Simulation summary

Compound; Space group; Method; Colour CIELAB (L*); Colour CIELAB (a*); Colour CIELAB (b*); Colour CIELAB (C*)
Pt3LaCa2; Cmmm; DFT-r2SCAN; 81; -2; 10; 10